Simulation summary

r²SCAN on HSE06 geometries run on anatase TiO₂ in No. 141, N_O–Y_Ti complex, charge -1, spin 1/2, about C2v symmetry, nucleus: O with 3 Ti at 1.92 to 1.98 Å, 2.93 Å from the atom with the most spin, mean of 2 alike (remark: this charge is never the stable one; in a test radical the isotropic part was over 25% off the all-electron value) finished: isotropic ¹⁷O HFCC = 0.56 MHz, ¹⁷O anisotropic hfi parameter (A∥ − a)/2 = -0.34 MHz
DD-PBE0 on HSE06 geometries run on quartz (SiO₂) in No. 154, Hf_Si–Zr_Si complex, charge -1, spin 1/2, about C1 symmetry, nucleus: O with 2 Si at 1.61 to 1.62 Å, 3.58 Å from the atom with the most spin (remark: a lower, rearranged state exists) finished: isotropic ¹⁷O HFCC = -13.1 MHz, ¹⁷O anisotropic hfi parameter (A∥ − a)/2 = -1.10 MHz, eQV_zz/h at the ¹⁷O nucleus = -5.36 MHz, Voronoi spin population of the atom = 0.028 electrons